First-principles data

Crystal  Symmetry  System  Theory  Work function [eV]
strontium nickel hydride (Sr2NiH5)  I4mm, No. 107  (100) surface, 5.2 Å thin film  r2SCAN+rVV10  2.17